DFT results

When UPdSb2 (#129) ((001) in-plane biaxial strain of +2%) is calculated with DFT-PBEsol, the average DOS within approximately ±0.4 eV of the Fermi level is 1.821 states/eV per atom, the maximum atom-resolved spin moment is 1.851 μ_B, the E_strained − E_unstrained is 7.840 meV per atom and the average in-plane stress (tensile positive) is 2.734 GPa.
When Hf2TiMo9 (Immm) is calculated with DFT-PBEsol, the average DOS within approximately ±0.4 eV of the Fermi level is 0.667 states/eV per atom.
We ran DFT-r2SCAN on Ru5RhCo10 (#21) and found that its average DOS within approximately ±0.4 eV of the Fermi level is 1.036 states/eV per atom, its spin polarization near EF is -20.15 % and its maximum atom-resolved spin moment is 1.905 μ_B.
When Mn3Pd5 (#123) (non-spin-polarized) is calculated with DFT (LDA), the average DOS within approximately ±0.4 eV of the Fermi level is 1.677 states/eV per atom.
We ran BEEF-vdW on FePd2PtNi4 (#10) and found that its average DOS within approximately ±0.4 eV of the Fermi level is 1.149 states/eV per atom, its spin polarization near EF is -56.65 % and its maximum atom-resolved spin moment is 3.113 μ_B.
We ran DFT (LDA) on Ca3Ag2Sn2As4 (P-3m1) and found that its average DOS within approximately ±0.4 eV of the Fermi level is 0.153 states/eV per atom.
We ran LDA (VWN) on La2SbSe (#227) and found that its average DOS within approximately ±0.4 eV of the Fermi level is 0.503 states/eV per atom.
When spinel trinickel tetraselenide ((001) in-plane biaxial strain of +1.5%) is calculated with DFT-HSE06, the average DOS within approximately ±0.4 eV of the Fermi level is 0.431 states/eV per atom, the E_strained − E_unstrained is 3.536 meV per atom and the average in-plane stress (tensile positive) is 2.230 GPa.
When MgZrRuRh (#111) is calculated with DFT-PBEsol, the average DOS within approximately ±0.4 eV of the Fermi level is 0.520 states/eV per atom, the GH is 74.09 GPa, the Hill Young's modulus EH is 193.0 GPa, the stiffness matrix element C11 is 268.9 GPa, the stiffness matrix element C12 is 117.5 GPa and the stiffness matrix element C13 is 108.2 GPa.
When Ti2TaMoC3 (#2) ((010) in-plane biaxial strain of -1%) is calculated with DFT-HSE06, the average DOS within approximately ±0.4 eV of the Fermi level is 0.320 states/eV per atom, the E_strained − E_unstrained is 3.648 meV per atom and the average in-plane stress (tensile positive) is -5.053 GPa.
When VMoSiC3 (#156) is calculated with DFT-r2SCAN, the average DOS within approximately ±0.4 eV of the Fermi level is 0.524 states/eV per atom, the spin polarization near EF is 18.27 % and the maximum atom-resolved spin moment is 0.644 μ_B.
When MoNi5Si6 (#99) is calculated with WC, the average DOS within approximately ±0.4 eV of the Fermi level is 0.367 states/eV per atom.
We ran DFT-PBEsol on La2MnO4 (#64) (lattice parameters set to La2CuO4 values) and found that its average DOS within approximately ±0.4 eV of the Fermi level is 0.296 states/eV per atom, its spin polarization near EF is -54.74 % and its maximum atom-resolved spin moment is 3.215 μ_B.
When TaSn2Pt2Se10 (P-3m1) (-0.8% uniaxial strain along [1-100]) is calculated with DFT (LDA), the average DOS within approximately ±0.4 eV of the Fermi level is 0.229 states/eV per atom.
When gallium antimonide (#205) ((111) in-plane biaxial strain of +1.6%) is calculated with WC, the average DOS within approximately ±0.4 eV of the Fermi level is 0.190 states/eV per atom.
We ran HSE06+D3(BJ) on C2H10N2Te5 (#18) and found that its average DOS within approximately ±0.4 eV of the Fermi level is 0.101 states/eV per atom.
We ran DFT-PBEsol on ScCu4As2 (P42/mnm) (on the lattice of ScCu4P2) and found that its average DOS within approximately ±0.4 eV of the Fermi level is 0.296 states/eV per atom.
When In8Bi2AsP3 (Pm) is calculated with vdW-DF2, the average DOS within approximately ±0.4 eV of the Fermi level is 0.451 states/eV per atom.
When Ni12In3Sn (#123) is calculated with DFT-HSE06, the average DOS within approximately ±0.4 eV of the Fermi level is 0.285 states/eV per atom, the spin polarization near EF is -1.14 % and the maximum atom-resolved spin moment is 0.627 μ_B.
We ran DFT-PBEsol on ordered MgHf0.5Zr0.5RhGa (#115) (ordering with P-4m2 symmetry, 67% of pairs unlike) and found that its average DOS within approximately ±0.4 eV of the Fermi level is 0.542 states/eV per atom and its relative energy vs. the P-4m2 ordering with 100% heteroatomic pairs is 49.76 meV per atom.
We ran vdW-DF2 on AuSnCo6In4 (P3m1) and found that its average DOS within approximately ±0.4 eV of the Fermi level is 1.048 states/eV per atom, its spin polarization near EF is -52.21 % and its maximum atom-resolved spin moment is 1.634 μ_B.
We ran DFT-r2SCAN on TaWMoN3 (R3) (+0.75% uniaxial strain along [0001]) and found that its average DOS within approximately ±0.4 eV of the Fermi level is 0.414 states/eV per atom, its E_strained − E_unstrained is 1.167 meV per atom and its axial stress under uniaxial loading (tensile positive) is 5.027 GPa.
We ran DFT-PBEsol on Zr2SeS (Ama2) and found that its average DOS within approximately ±0.4 eV of the Fermi level is 0.607 states/eV per atom and its relative energy E_rel (reference: Imma ordering) is -9.288 meV per atom.
When ordered TiS0.2SeTe0.8 (#156) (lattice parameters set to Hf5SSe5Te4 values) is calculated with rev-vdW-DF2, the average DOS within approximately ±0.4 eV of the Fermi level is 0.650 states/eV per atom.
We ran MS-B86bl on Mo17O47 (#10) and found that its average DOS within approximately ±0.4 eV of the Fermi level is 0.209 states/eV per atom.
When TaV2Ni6Hg3 (#65) is calculated with DFT-PBEsol, the average DOS within approximately ±0.4 eV of the Fermi level is 0.953 states/eV per atom, the GH is 55.46 GPa, the Hill Young's modulus EH is 150.1 GPa, the polycrystalline Poisson's ratio ν (Hill average) is 0.353, the longitudinal wave speed cL in a polycrystal is 4.432 km s⁻¹ and the S-wave velocity of the polycrystalline material is 2.114 km s⁻¹.
We ran DFT-r2SCAN on BAlPSb (P-4m2) and found that its average DOS within approximately ±0.4 eV of the Fermi level is 0.116 states/eV per atom.
We ran OFR2 on MnRh2WO8 (#65) ((100) in-plane biaxial strain of -2.4%) and found that its average DOS within approximately ±0.4 eV of the Fermi level is 0.372 states/eV per atom, its spin polarization near EF is 9.73 % and its maximum atom-resolved spin moment is 2.659 μ_B.
We ran DFT-PBEsol on Fe3Co3PdNi5 (Pmm2) (at 16 GPa) and found that its average DOS within approximately ±0.4 eV of the Fermi level is 0.841 states/eV per atom, its spin polarization near EF is -38.88 % and its maximum atom-resolved spin moment is 2.723 μ_B.
When Ta2MoPd9 (#123) is calculated with DFT-r2SCAN, the average DOS within approximately ±0.4 eV of the Fermi level is 0.636 states/eV per atom and the spin polarization near EF is 40.21 %.
When CoCu4Al7 (#35) (at a pressure of 4 GPa) is calculated with DFT-r2SCAN, the average DOS within approximately ±0.4 eV of the Fermi level is 0.362 states/eV per atom.
We ran DFT-r2SCAN on Sr2NiO3Br (#129) and found that its average DOS within approximately ±0.4 eV of the Fermi level is 0.268 states/eV per atom, its spin polarization near EF is 53.20 %, its GH is 29.56 GPa, its Hill Young's modulus EH is 71.16 GPa, its stiffness matrix element C11 is 139.8 GPa and its stiffness matrix element C12 is 48.23 GPa.